Calculated properties

Formula; Case; Functional; Remark; Result
antipolar orthorhombic (Pbca) ZrO2 with Ba on 6.25% of the cation sites and compensating vacancies on 3.12% of the O sites; clamped to the polar phase's (001) plane at -2% biaxial strain, in its own lowest orientation, one quasi-random Zr30Ba2O62 cell; r²SCAN+rVV10; -; "mean atomic charge of Ba from Bader analysis 1.54 e; mean atomic charge of Zr from Bader analysis 2.67 e; mean atomic charge of O from Bader analysis -1.34 e"
barium-doped tetragonal HfO2 (space group P42/nmc) with Ba on 6.25% of its cation sites and compensating vacancies on 3.12% of its O sites; clamped to the polar phase's (111) plane at +2% biaxial strain, in its own lowest orientation, one quasi-random Hf30Ba2O62 cell; r²SCAN+rVV10; the tetragonal cell is distorted, and is tetragonal only on average; "mean atomic charge of Ba from Bader analysis 1.55 e; mean atomic charge of Hf from Bader analysis 2.73 e; mean atomic charge of O from Bader analysis -1.37 e"